DFT results

At the r²SCAN+D3(BJ) level, a neutral F interstitial in La2H2Cl3I (P3m1) (32-atom cell) (remark: doubtful) shows a net spin moment of the cell of 1 μB and a largest spin moment on one atom of 0.272 μB.
At the optPBE-vdW level, a neutral Ga vacancy (site 4 of 6) in Ga3NPAs (P3m1) (36-atom cell) (remark: doubtful) shows a net spin moment of the cell of 1 μB.
According to DFT-LDA, a neutral H vacancy (next to 6 H and 3 Lu) in LuH3 (P-3c1) (24-atom cell) (remark: doubtful) has a net spin moment of the cell of 0.119 μB and a largest spin moment on one atom of 0.019 μB.
At the HSE12s level, a F_i^0 center in W6PCl17 (Imm2) (24 atoms per supercell) shows a net spin moment of the cell of 1 μB and a largest spin moment on one atom of 1.324 μB.
At the HSE06 hybrid DFT level, a Mn_Rh center in Rh3Bi2S2 (R-3m) (1 out of 12) (remark: doubtful) shows a net spin moment of the cell of 6.565 μB.
According to rVV10, a Te_I center in NpOI (P4/nmm) (1 out of 8) has a net spin moment of the cell of 31 μB and a largest spin moment on one atom of 3.300 μB.
At the DFT (PBEsol) level, a V_Cl^0 center (site 1 of 2) in Cs2NiCl5 (I4mm) (32 atoms per supercell) shows a net spin moment of the cell of 3 μB and a largest spin moment on one atom of 0.619 μB.
At the rVV10 level, an I_Te center (site 6 of 7) in Mo3VSeTe7 (P3m1) (1 out of 21) shows a net spin moment of the cell of 1.95 μB and a largest spin moment on one atom of 0.672 μB.
According to DFT (PBEsol), a V_F^0 center (site 2 of 3) in a sheet of AuCoF6 (32 atoms per supercell) has a net spin moment of the cell of 15 μB and a largest spin moment on one atom of 2.812 μB.
According to r²SCAN+D3(BJ)-ATM, a Nb_Se center in CuSeO4 (C2/c) (1 out of 6) has a net spin moment of the cell of 5 μB and a largest spin moment on one atom of 0.694 μB.
According to r²SCAN+rVV10, a W_In center in thortveitite-type In2Ge2O7 (1 out of 6) has a net spin moment of the cell of 2.923 μB.
According to DFT (PBEsol), substitutional vanadium on the Ge site in stannite-type Cu2ZnGeS4 (1 out of 4) has a net spin moment of the cell of 1 μB and a largest spin moment on one atom of 0.972 μB.
According to DFT (PBEsol), Ba substituting for Rb in Cs3RbCu2As2 (Pm) (1 in 4) (remark: doubtful) has a net spin moment of the cell of 0.499 μB and a largest spin moment on one atom of 0.018 μB.
According to MS1, a neutral Mn-on-Sr antisite in SrB2MnO6 (R-3) (40-atom cell) has a net spin moment of the cell of 17 μB and a largest spin moment on one atom of 4.639 μB.
At the DFT (PBEsol) level, a Cd_Tl center in KTlO2 (R-3m) (1 out of 13) shows a net spin moment of the cell of 1 μB and a largest spin moment on one atom of 0.115 μB.
At the r2SCAN meta-GGA level, a Cu_Mn center in MnSe (I-4m2) (1 out of 16) shows a net spin moment of the cell of 4 μB and a largest spin moment on one atom of 4.383 μB.
According to MS0, a neutral Cr-on-Se antisite in CrAsSe (Pca21) (24-atom cell) (remark: doubtful: the run may have ended in a false, metastable or unconverged electronic or spin state) has a net spin moment of the cell of 23.99 μB and a largest spin moment on one atom of 3.423 μB.
At the r²SCAN+D3(BJ) level, an Au_Be center in orthorhombic BeSiN2 (Pna21) (1 out of 8) shows a net spin moment of the cell of 1 μB and a largest spin moment on one atom of 0.339 μB.
At the HSEsol level, a Cr_Sn^0 center in CrSnO4 (I-4m2) (30 atoms per supercell) shows a net spin moment of the cell of 12 μB and a largest spin moment on one atom of 1.995 μB.
According to PBEsol+SOC, a Bi_Ba center (site 3 of 3) in Ba4Ta2O9 (P63/m) (1 out of 8) (remark: doubtful: the moment doesn't fit the electron count, so bands are partly filled on this k-mesh) has a net spin moment of the cell of 0.791 μB, a largest spin moment on one atom of 0.300 μB and a largest orbital moment on one atom, in size of 0.034 μB.
At the DFT (PBEsol) level, a Te_I center in ordered Rb0.5K0.5Br0.5I0.5 (P4/mmm) (1 out of 8) shows a net spin moment of the cell of 0.998 μB and a largest spin moment on one atom of 0.423 μB.
At the r2SCAN meta-GGA level, Fe substituting for Mn (site 1 of 2) in MgMn5O8 (I-4m2) (1 in 10) (remark: not the ground state) shows a net spin moment of the cell of 41.04 μB and a largest spin moment on one atom of 4.418 μB.
At the r2SCAN meta-GGA level, a neutral O vacancy (5-fold site) in K2BaMnV2O8 (P-3m1) (28-atom cell) shows a net spin moment of the cell of 10 μB and a largest spin moment on one atom of 4.294 μB.
According to r²SCAN+D3(BJ), a Zr_Bi center (site 3 of 3) in Bi3InTe6 (Cm) (1 out of 9) (remark: doubtful) has a net spin moment of the cell of 0.996 μB.
At the r2SCAN meta-GGA level, a V_Zn^0 center in spinel ZnCo2O4 (28 atoms per supercell) shows a net spin moment of the cell of 2 μB and a largest spin moment on one atom of 0.237 μB.
According to optPBE-vdW, a Pt_Mn center in NaMnSi2O6 (C2/c) (1 out of 4) has a net spin moment of the cell of 13 μB and a largest spin moment on one atom of 4.358 μB.
According to DFT (PBEsol), a V_Se^0 center in CsLiSeO4 (F-43m) (56 atoms per supercell) (remark: doubtful: the cell's symmetry or starting geometry may have kept it from a lower structure) has a net spin moment of the cell of 6 μB and a largest spin moment on one atom of 1.370 μB.
At the DFT (PBEsol) level, an As_S center (site 2 of 2) in Sc3InS6 (R3) (1 out of 24) shows a net spin moment of the cell of 1 μB and a largest spin moment on one atom of 0.386 μB.
At the r2SCAN meta-GGA level, a Hg_Ag center in AgMnBr3 (C2/m) (dopant: Hg, 16.7%) shows a net spin moment of the cell of 29 μB and a largest spin moment on one atom of 4.488 μB.
At the r2SCAN meta-GGA level, a V_Ge^0 center in natisite-type Na2TiGeO5 (36 atoms per supercell) shows a net spin moment of the cell of 4 μB and a largest spin moment on one atom of 0.884 μB.
At the HSE06 hybrid DFT level, a V_Si^0 center (site 8 of 11) in SnSi11 (Pm) (24 atoms per supercell) (remark: doubtful) shows a net spin moment of the cell of 0.250 μB and a largest spin moment on one atom of 0.037 μB.
According to HSE06 hybrid DFT, a Cd_Cu center (site 2 of 2) in Cu4NiSi2S7 (P1) (1 out of 8) has a net spin moment of the cell of 3 μB and a largest spin moment on one atom of 1.463 μB.